| compound | space group | system | functional | result |
|---|---|---|---|---|
| InGa4AlSb6 | P3m1, no. 156 | substitutional Cd on the Ga site (Cd_Ga) (site 4 of 4), on 1 of 12 sublattice sites | DFT (PBE) | substitutional energy 0.49 eV |
| (100) PtAu5 surface | C2/m, no. 12 | 14.2 Å slab | DFT (PBE) | mean NN distance 2.883 Å; distance between the top and bottom atomic planes of the slab 11.86 Å; minimum nearest-neighbour distance 2.875 Å |